Simulation summary

DFT (PBEsol) predicts that GaFe2La (P6_3/mmc) (remark: without LO-TO splitting) has an ω_max(Γ) of 302 1/cm.